First-principles data

When the Ca–F complex (Ca_{Ga}–F_{N}) in GaN (charge 0, spin 1/2, about C1 symmetry, nucleus: F with 2 Ga at 1.96 to 1.98 Å and 1 Ca at 2.18 Å, part of the defect, 2.65 Å from the atom with the most spin) is calculated with HSE06 (remark: this charge is never the stable one; in a test radical the isotropic part was over 25% off the all-electron value), the smallest-magnitude principal value of the ¹⁹F hyperfine tensor is 753 MHz, the middle-magnitude ¹⁹F HFC tensor principal component is 760 MHz, the principal value of A(¹⁹F) with the largest magnitude is 997 MHz and the core contribution to the ¹⁹F Fermi-contact hyperfine coupling is -38.4 MHz.